Computed values

DFT-PBEsol gives Cs2PdF3I (Amm2, No. 38) a mean atomic volume of 26 Å³/atom. r2SCAN+rVV10 gives C10H6O6 (C2/c) (at 3 GPa) an orientationally averaged effective hole mass (harmonic average) of 1.871 m_0.